With DFT (PBEsol), we obtain for RhNi2Al3 in P-3m1, No. 164 a computed energy gap of 0.00 eV.

Calculations on Pd4CuGaAs in P4/mmm, No. 123 with hybrid DFT (HSE06) yield a formation energy per atom of -0.58 eV/atom.

With DFT (PBEsol), we obtain for TiW2NbC2 in Pm a computed energy gap of 0.00 eV.

With optB88-vdW, we obtain for SnVS3Se in P3m1, No. 156 (remark: doubtful: it includes the strain energy of another functional's geometry) a formation energy per atom of -0.54 eV/atom.

Calculations on Ti5Ir in Cmmm, No. 65 with DFT (PBEsol) yield a formation energy per atom of -0.35 eV/atom.

Calculations on Ge3Si7 in Imm2, No. 44 with DFT-LDA (remark: doubtful: the gap is so narrow that the bands may be inverted) yield an electron effective mass of 0.27 m₀.

With DFT (r2SCAN), we obtain for Pt2NiCuAl2 in R3m, No. 160 ([1-100], [11-20] shear strain component = +4.5%) an average nearest-neighbor distance of 2.470 Å, a shortest Al–neighbor distance in the first coordination shell of 2.452 Å and a longest center-to-vertex distance in the Al coordination polyhedron of 2.545 Å.

With hybrid DFT (HSE06), we obtain for CdIn2Te2Se2 in C2 an a-axis lattice constant of 8.622 Å, a b lattice parameter of 12.03 Å, a unit-cell edge length c of 6.168 Å, a volumetric mass density of 5.413 g/cm³, an average nearest-neighbor distance of 2.679 Å and an interaxial angle β in the conventional cell of 133.6 deg.

With r2SCAN+rVV10, we obtain for GeSn4SeTe4 in I4mm, No. 107 a volume per atom of 30.0 Å³/atom.

Calculations on RbCsMgCl4 in I4mm, No. 107 with DFT (r2SCAN) yield an a-axis lattice constant of 5.051 Å, a unit-cell edge length c of 16.63 Å, a volumetric mass density of 3.008 g/cm³, an average nearest-neighbor distance of 2.768 Å and an average nearest-neighbor distance for chlorine atoms of 2.516 Å.

Calculations on YNi2Al3 in P6/mmm (on the lattice of YPd2Al3) with BLYP yield a computed energy gap of 0.00 eV.

With HSE12, we obtain for HfAuAl in P63/mmc, No. 194 (constrained to the NbAuAl lattice) a lowest optical phonon frequency at Γ (imaginary shown as negative) of 50.97 cm⁻¹.

Calculations on Co2Si in Fm-3m, No. 225 with DFT (r2SCAN) yield a D(E) averaged from about 0.2 eV below to about 0.2 eV above E_F of 1.254 states/eV per atom, an avg. Fermi velocity v_F of 3.116 10⁵ m/s, a degree of spin polarisation around E_F of -57.96 % and a maximum local spin moment of 0.480 μB.

With DFT (r2SCAN), we obtain for YSc2AlN4 in R-3m (at 6 GPa) a volume per atom of 11.1 Å³/atom.

Calculations on ZrTiSe2Te2 in P3m1, No. 156 with r2SCAN+D3(BJ) yield a volumetric mass density of 5.797 g/cm³, an average nearest-neighbor distance of 2.688 Å, an a-axis lattice constant of 3.771 Å, a unit-cell edge length c of 12.85 Å and an average Zr-site bond length (6 nearest neighbors) of 2.776 Å.

Calculations on Ba3Hg2Cd2As4 in P-3m1, No. 164 with hybrid DFT (HSE06) yield a volume per atom of 29.2 Å³/atom.

With hybrid DFT (HSE06), we obtain for Al5N2P2Sb in R3m, No. 160 ([11-20] axis strained uniaxially by +2.25%) a volume per atom of 17.4 Å³/atom.

Calculations on Lu4C2SSe in P-6m2, No. 187 with PET-OMAD-S (machine-learned potential) yield a volume per atom of 17.4 Å³/atom.

With DFT (PBEsol), we obtain for VPd5 in Cmmm, No. 65 a bulk modulus of 210 GPa.

Calculations on LiLaTe2 in R-3m with PET-OMat-S+D3(BJ) (machine-learned potential) yield a formation energy per atom of -1.37 eV/atom.

With r2SCAN+D3(BJ), we obtain for N in Immm, No. 71 (P = 1.5 GPa) a change in cell volume of -16.51 %.

With hybrid DFT (HSE06), we obtain for ScCu2 in P6/mmm, No. 191 a D(E) averaged from about 0.2 eV below to about 0.2 eV above E_F of 0.545 states/eV per atom and an avg. Fermi velocity v_F of 5.719 10⁵ m/s.

With PET-OMat-S (machine-learned potential), we obtain for TiVSi2 in Pmc21, No. 26 a volume per atom of 14.0 Å³/atom.

Calculations on KRbSe in F-43m with hybrid DFT (HSE06) yield a computed minimum vertical band gap of 3.034 eV.